First-principles data

| Crystal | Space group | Functional | Result |
|---|---|---|---|
| HfTiNb | P-3m1 | DFT (r2SCAN) | distance between the nearest titanium and niobium atoms 2.75 angstrom; smallest hafnium–hafnium separation d_min 2.97 angstrom |
| Ba2SiAs2 | P2_1/c, monoclinic | r2SCAN+rVV10 | smallest silicon–silicon separation d_min 2.27 angstrom; distance between the nearest silicon and arsenic atoms 2.31 angstrom; distance between the nearest barium and arsenic atoms 3.27 angstrom |
| ZrCoNi | Imma, orthorhombic | DFT (r2SCAN) | smallest cobalt–cobalt separation d_min 2.40 angstrom; smallest nickel–nickel separation d_min 2.46 angstrom; distance between the nearest zirconium and nickel atoms 2.83 angstrom |
| Na4Pm3ErS8 | R-3m, rhombohedral | DFT (r2SCAN) | distance between the nearest erbium and sulfur atoms 2.75 angstrom; distance between the nearest promethium and sulfur atoms 2.81 angstrom; distance between the nearest sodium and sulfur atoms 2.92 angstrom |
| C12H12NaO12Yb | C222_1, orthorhombic | r2SCAN+rVV10 | distance between the nearest hydrogen and oxygen atoms 0.97 angstrom; distance between the nearest hydrogen and carbon atoms 1.08 angstrom; distance between the nearest carbon and oxygen atoms 1.25 angstrom; smallest carbon–carbon separation d_min 1.38 angstrom; distance between the nearest ytterbium and oxygen atoms 2.25 angstrom; distance between the nearest sodium and oxygen atoms 2.31 angstrom |
| LiSmS2 | R-3m, rhombohedral | DFT (r2SCAN) | distance between the nearest lithium and sulfur atoms 2.77 angstrom; distance between the nearest samarium and sulfur atoms 2.79 angstrom |
| Rb2CaCrCl6 | I4/mmm | r2SCAN+U+rVV10 | distance between the nearest chromium and chlorine atoms 2.40 angstrom; distance between the nearest calcium and chlorine atoms 2.65 angstrom; distance between the nearest rubidium and chlorine atoms 3.59 angstrom |
| Li2YAcTe4 | P2/m | r2SCAN+rVV10 | distance between the nearest lithium and tellurium atoms 3.01 angstrom; distance between the nearest yttrium and tellurium atoms 3.10 angstrom; distance between the nearest actinium and tellurium atoms 3.27 angstrom |
| MgUI6 | C2/c, monoclinic | r2SCAN+rVV10 | distance between the nearest magnesium and iodine atoms 2.93 angstrom; distance between the nearest uranium and iodine atoms 3.01 angstrom |
| cubic SiP2O7 | Pa-3, cubic | DFT (r2SCAN) | distance between the nearest phosphorus and oxygen atoms 1.50 angstrom; distance between the nearest silicon and oxygen atoms 1.75 angstrom |
| Au2Zn2Sn | I4/mmm, tetragonal | DFT (r2SCAN) | distance between the nearest gold and zinc atoms 2.63 angstrom; distance between the nearest gold and tin atoms 3.04 angstrom |
| TiTa5Mn6 | Cmmm, orthorhombic | DFT (r2SCAN) | distance between the nearest tantalum and manganese atoms 2.61 angstrom; distance between the nearest titanium and manganese atoms 2.62 angstrom |